DFT results

We ran LAK on r²SCAN geometries on a hydroxyl's H at interstitial H (charge +1) in amorphous InGaZnO4 (cooled at 3 K/ps) (remark: such values missed their lab check, which had only other elements; a learned potential made the glass; some sites include a lasting rearrangement of the glass) and found that its site-averaged ²H NMR quadrupolar coupling magnitude C_Q (4 sites whose oxygen is bonded to 1 indium and 1 gallium neighbours) is 0.217 MHz.